Calculated properties

| Crystal | Symmetry | Case | Method | Remark | Result | measured |
|---|---|---|---|---|---|---|
| MgNi2P | Pnma | - | DFT (PBEsol) | - | mean density of states in a window of roughly ±0.4 eV centred on EF 0.385 states/eV per atom | - |
| intermetallic PdNi₃ | Fm-3m | - | MEAM (force field) | - | volume 12.1 Å³ per atom | - |
| Ga2PAs | P-4m2 | -0.5% biaxial strain in the (100) plane | DFT (r2SCAN) | - | calculated lowest direct bandgap 1.617 eV | GaP0.5As0.5 (alloy, F-43m): smallest direct gap = 2.04 eV (polycrystal, 1e+17 carriers per cm³, 300 K, electroreflectance) |
| intermetallic MnFe₂Ni₃ | C2/m | ε_[100] = -3%, uniaxial | DFT (PBEsol) | - | largest Ni–ligand distance in the first coordination shell 2.498 Å; average Poisson strain 1.102 % | - |
| indium aluminum arsenide InAl₃As₄ | P-43m | ε_[001] = +0.75%, uniaxial | B3LYP | - | calculated Eg 2.37 eV | - |
| rock-salt TiN | Fm-3m | - | DFT (PBEsol) | - | polycrystalline transverse sound velocity 6.034 km s⁻¹; Debye temperature (elastic) 946.4 K | transverse speed of sound = 5.72 km/s (Brillouin scattering), Debye temperature = 636 K (rock-salt (B1)) |
| intermetallic TiCuAl₂ | P4/mmm | - | DFT (PBEsol) | - | orientation-averaged ρλ product 13.08 10⁻¹⁶ Ω m²; in-plane ρλ product 15.80 10⁻¹⁶ Ω m²; (ρλ)_c 9.736 10⁻¹⁶ Ω m²; ν_VRH 0.235; vL (polycrystal) 6.968 km s⁻¹; polycrystalline transverse sound velocity 4.102 km s⁻¹ | - |
| gallium aluminum nitride Ga₃AlN₄ | Pm | - | DFT (PBEsol) | - | K0 192 GPa | - |
| gadolinium gallium aluminum oxide GdGaAl₂O₆ | Cm | - | DFT (r2SCAN) | - | directionally averaged hole effective mass (harmonic mean) 1.899 m_e; maximum atom-resolved spin moment 6.755 Bohr magnetons | - |
| HfGeO₄ | I-4m2 | - | DFT (PBE) | - | average electron effective mass 0.52 m_e | - |
| Li2SbNbO6 | R-3 | - | DFT (PBE) | - | directionally averaged hole effective mass (harmonic mean) 2.255 m_e; Voigt–Reuss–Hill shear modulus 97.40 GPa; E_Hill 237.7 GPa; c11 263.3 GPa; c12 53.28 GPa | - |
| SnSi₅Ge₆ | C2 | ε_[010] = +3%, uniaxial | DFT (PBE) | - | strain energy 6.364 meV atom⁻¹; uniaxial normal stress (compression negative) 2.968 GPa | - |
| In₂TeSe | R3m | - | PBE+D3(BJ) | without LO-TO splitting | top zone-centre optical mode 206 cm⁻¹ | - |
| Pb2ZrTiO6 | Pmm2 | +3.6% biaxial strain in the (001) plane, other dimensions held | DFT (PBE) | - | mean NN distance 2.054 Å; shortest bond length from Pb to its first coordination sphere 2.469 Å; largest Pb–ligand distance in the first coordination shell 3.065 Å | - |
| CuHfTiAs3 | Pmm2 | - | PET-OMat-S (machine-learned potential) | - | ΔEf -0.57 eV/atom | - |
| cadmium zinc selenide CdZnSe₂ | R-3m | - | DFT (PBE) | - | ΔEf -0.43 eV/atom | - |
| intermetallic Pt₃Fe | P4/mmm | ε_[100] = +1.6%, uniaxial | PET-OMat-S (machine-learned potential) | - | strain energy 1.724 meV atom⁻¹; uniaxial normal stress (compression negative) 2.356 GPa | - |
| indium gallium nitride InGaN₂ | Cm | ε_[001] = -3%, uniaxial | DFT (PBEsol) | - | largest In–ligand distance in the first coordination shell 2.158 Å; average Poisson strain 0.898 % | - |
| indium aluminum antimonide InAlSb₂ | P3m1 | ε_[11-20] = -0.75%, uniaxial | DFT (r2SCAN) | - | average Poisson strain 0.183 % | - |
| titanium sulfide TiS | P-6m2 | - | DFT (r2SCAN) | - | mean Fermi speed 2.483 10⁵ m/s | - |
| K₄Cl₃Br | R-3m | - | PBE+D3 | - | volume 34.0 Å³ per atom | - |
| In3Ga2As5 | I-4m2 | -1% biaxial strain in the (100) plane | DFT (PBE) | - | unit-cell edge length c 29.83 Å; volumetric mass density 5.309 g/cm^3; mean NN distance 2.578 Å; shortest bond length from Ga to its first coordination sphere 2.510 Å; largest Ga–ligand distance in the first coordination shell 2.532 Å; out-of-plane strain normal to (100) 0.649 % | - |
| Mn₂SiMoO₇ | Cm | - | PET-OMat-S (machine-learned potential) | - | minimum optical phonon frequency ω_min at the Γ point (imaginary modes negative) 84.69 cm⁻¹ | - |
| HfTiTaN3 | P-3m1 | P-3m1 order with 33% unlike pairs | DFT (PBE) | doubtful: it includes the strain energy of another functional's geometry | ΔEf -1.56 eV/atom | - |